When lithium at the magnesium position (Li_Mg) (next to 6 Mg and 8 Zn) in tetragonal Zn4PtMg5 [No. 123] (1 in 20) is calculated with r2SCAN meta-GGA (remark: doubtful), the N(E) within ~0.4 eV of EF is 0.252 states/eV per atom.